DFT results

## Au, Re substitutional
DFT-r2SCAN results
remark: the same calculation in PBEsol missed its lab check
relaxation volume: -1.5 Å³
formation energy sensitivity to equibiaxial tensile strain in the (111) plane, ∂E$_{form}$/∂ε: 8 meV/%
dE_f/dε (uniaxial stress ∥ [100], tensile ε > 0): 1 meV/%